Task: estimate the r2SCAN meta-GGA result for magnesium rhodium palladium boride (MgRh2PdB) (space group P4/mmm).
Answer: reflectivity at 450 nm 61 %, reflectivity at 550 nm 59 %, reflectivity at 633 nm 59 % and reflectivity at 650 nm 59 %

Task: estimate the r2SCAN meta-GGA result for thulium sulfide (Tm5S7) (space group C2/m).
Answer: unscreened Drude plasma energy 2.27 eV, minimum unscreened plasma energy over polarizations 0.99 eV, lowest bulk plasmon energy 1.28 eV, width of the transparency window above the plasmon 0.16 eV, αs (opaque sample) 77 % and luminous transmittance T_lum for a 10 nm thin film 87 %